Formula, Space group, Case, Method, Remark, Result
cleavage of the Ga–As bond by H₂SO₄ in water for the Ga(OH)₂(H₂O)-AsH₂ cluster model of GaAs, -, "reactants plus 3 explicit H2O, preformed etchant complex conc. 1 M, incoming group attaches to the metal first", LC-ωPBE-D3(BJ)/SMD//B3LYP-D4, this method missed its lab check; includes the metal's uptake of water; the metal may hold too few waters, "free energy of the first intermediate with respect to the isolated reactants, bond intact and no new non-aqua group on the metal, 25 °C -24.9 kJ/mol"
tetragonal copper dialuminide (CuAl₂), I4/mcm, "random substitution of copper by iridium, 36% of Cu sites, equivalent to 11.9 per 100 total lattice sites", PBEsol, -, DOS at EF 0.39 states/(eV atom)
bare GaAs(110), -, "Ga atom (bonded to 3 C, and to As of the surface) of intact adsorbed GaEt3, coverage 0.74 per nm²", r2SCAN+rVV10, "at best metastable, as a reacted form is lower", shortest Ga-C bond distance 1.99 Å; length of the longest gallium–carbon bond 2.06 Å; d(Ga–As_surf) 2.60 Å; height relative to the topmost heavy atom of the surface before adsorption 2.1 Å
"aqueous cleavage of the Ge-Si bond of GeH2-Si on an edge of a ten-atom cage cut from silicon and capped with H, as on a (100) face, with Si elsewhere (a cluster model of SiGe) by water", -, "3 additional explicit water molecules, pure water, direct pathway without an adduct", LC-ωPBE-D3(BJ)/SMD//B3LYP-D4, "this method missed its lab check; the change with temperature is unreliable; rough, as its top isn't a saddle; ωB97M-V's barriers for Ge and SiGe are far above those from measured etch rates", log10 of the pseudo-first-order Eyring rate constant per bond in s⁻¹ at 80 °C in pure water -17.1; log10 of the pseudo-first-order Eyring rate constant per bond in s⁻¹ at 160 °C in pure water -13.0